First-principles data

r²SCAN gives B2 PdCu a compression modulus of 174 GPa.